Calculated properties

amorphous InGaZnO4 of low density (5.53 g/cm³), Ga atom (bonded to 4 O; 3.06 Å from the defect) at interstitial H (charge -1; as H on metal; nearest metals Ga at 1.6 Å, Zn at 1.7 Å, Ga at 3.1 Å, Ga at 3.1 Å and Ga at 3.1 Å); r2SCAN meta-GGA (remark: not checked against measurements; a learned potential made the glass; usually not the lowest form at this charge; without the cell's charged background, about 0.2 eV higher per unit of positive charge; with the core hole its sign may differ); initial-state ΔBE(Ga 1s) vs. the Ga mean in the defect-free film -0.41 eV; Ga 1s binding energy shift without final-state effects, relative to the same atom in the absence of the defect -0.11 eV